In3Ga2AlSb6 (P3m1), In-site Pb (PbIn) (site 3 of 3), 1 out of 9 by PBE+D3(BJ) (remark: doubtful: it includes the strain energy of another functional's geometry) -> substitution energy 0.83 eV
(10-11)-oriented trigonal GeSb2Te4 surface, thickness t = 11.2 Å by r2SCAN -> work function 4.92 eV